Simulation summary

r2SCAN with HSE06 band edges run on HfZrO4 (P21), Re on Hf's site, an ordered alloy (remark: a further charge may be stable) finished: highest stable charge = 3 e, lowest stable charge = -5 e
HSE06 run on zinc-blende AlP (F-43m), Sr on Al's site (remark: not checked against measurements) finished: highest stable charge = 1 e, lowest stable charge = -1 e
DD-RSH-CAM run on ordered In₀.₁₂₅Al₀.₈₇₅N (Cm), point defect Pb_Al, an ordered alloy, on the 2a site with 4 N neighbours at a mean 1.91 Å (remark: this method missed its lab check) finished: highest stable charge = 1 e, lowest stable charge = -1 e
DD-RSH-CAM run on α-quartz germania (P3₁21), point defect B_Ge (remark: a further charge may be stable; this method missed its lab check) finished: highest stable charge = 0.00 e
DD-RSH-CAM run on ordered Mg₀.₅Zn₀.₅Se (P4̄m2), point defect Ag_Mg, an ordered alloy (remark: a charge may not be stable; a lower state may be missing; a further charge may be stable; this method missed its lab check) finished: highest stable charge = 2 e
DD-RSH-CAM run on YAl₃N₄ (Cm), point defect Sr_Al, an ordered alloy, on the 2a site with 4 N neighbours at a mean 1.96 Å (remark: a lower state may be missing; a further charge may be stable; this method missed its lab check) finished: highest stable charge = 1 e, lowest stable charge = -1 e
HSE06 run on magnesium aluminate spinel, point defect Mn_Al (remark: this method missed its lab check) finished: highest stable charge = 1 e, lowest stable charge = -1 e
HSE06 run on ordered Mg₀.₂₅Zn₀.₇₅Se (P4̄3m), point defect As_Mg, an ordered alloy finished: highest stable charge = 2 e, lowest stable charge = -1 e
HSE06 run on Lu_Mo in free-standing monolayer 2H-MoS₂ (remark: a further charge may be stable) finished: highest stable charge = 0.00 e, lowest stable charge = -2 e
r2SCAN+rVV10 with HSE06 band edges run on indium arsenide, point defect Niᵢ (remark: a lower state may be missing; a further charge may be stable; this method missed its lab check) finished: highest stable charge = 1 e, lowest stable charge = 0.00 e
DD-RSH-CAM run on cristobalite-like germanium diselenide (I4̄2d), point defect Pdᵢ (remark: a lower state may be missing; a further charge may be stable; this method missed its lab check) finished: highest stable charge = 1 e, lowest stable charge = 0.00 e
HSE06 run on ordered AlSb₀.₇₅As₀.₂₅ (P4̄3m), point defect Hᵢ, an ordered alloy (remark: a lower state may be missing) finished: highest stable charge = 1 e, lowest stable charge = -1 e
HSE06 run on ordered In₀.₅Al₀.₅P (P4̄m2), point defect Rh_In (remark: a charge may not be stable) finished: highest stable charge = 2 e
r2SCAN with HSE06 band edges run on Ga3AlP4 (P-43m), interstitial Si, an ordered alloy (remark: a lower state may be missing; the guest may have taken a host atom's site; a further charge may be stable) finished: highest stable charge = 4 e, lowest stable charge = -2 e
r2SCAN+rVV10 with HSE06 band edges run on cadmoselite (cadmium selenide), point defect Bi_Cd (remark: a further charge may be stable) finished: highest stable charge = 1 e, lowest stable charge = 0.00 e
r2SCAN+rVV10 with HSE06 band edges run on ordered InAs₀.₂₅P₀.₇₅ (P4̄3m), point defect Auᵢ, an ordered alloy (remark: a lower state may be missing) finished: highest stable charge = 1 e, lowest stable charge = 0.00 e
r2SCAN with HSE06 band edges run on FeSi-type ruthenium monosilicide, point defect Agᵢ (remark: a lower state may be missing; the guest may have taken a host atom's site; a further charge may be stable; this method missed its lab check) finished: highest stable charge = 1 e
r2SCAN with HSE06 band edges run on ordered In₀.₂₅Al₀.₇₅P (P4̄3m), point defect Mgᵢ, an ordered alloy (remark: a lower state may be missing; a further charge may be stable) finished: highest stable charge = 2 e
r2SCAN with HSE06 band edges run on ZrSiO4 (I41/amd), interstitial Mo (remark: a lower state may be missing; a further charge may be stable) finished: highest stable charge = 6 e, lowest stable charge = -2 e
r2SCAN+rVV10 with HSE06 band edges run on BiSbTe₃ (P2/m), point defect Niᵢ, an ordered alloy (remark: a lower state may be missing; a further charge may be stable; a charge may not be stable; this method missed its lab check) finished: highest stable charge = 2 e, lowest stable charge = 0.00 e
HSE06 run on cubic STO, point defect Er_Ti (remark: not checked against measurements) finished: highest stable charge = 1 e, lowest stable charge = -1 e
r2SCAN with HSE06 band edges run on zinc-blende Ge₀.₅Si₀.₅, point defect K_Ge (remark: a charge may not be stable; a further charge may be stable) finished: highest stable charge = 1 e
DD-RSH-CAM run on anatase TiO2 (I41/amd), Ca on Ti's site (remark: a further charge may be stable) finished: highest stable charge = 1 e
DD-RSH-CAM run on ordered Ga₀.₂₅Al₀.₇₅P (P4̄3m), point defect Fe_Ga, an ordered alloy (remark: this method missed its lab check) finished: highest stable charge = 0.00 e, lowest stable charge = -1 e